DFT results

compound; space group; theory; result
AgGaSnS4; I-4; r2SCAN+rVV10; "ab-plane effective electron mass 0.25 mₑ; conduction-band effective mass along c 0.32 mₑ"
CsTlBe₂F₈; C2/m; r2SCAN meta-GGA; "conduction-band effective mass along b 1.1 mₑ; effective electron mass in the a direction 1.4 mₑ; conduction-band effective mass normal to the (001) plane 4.2 mₑ"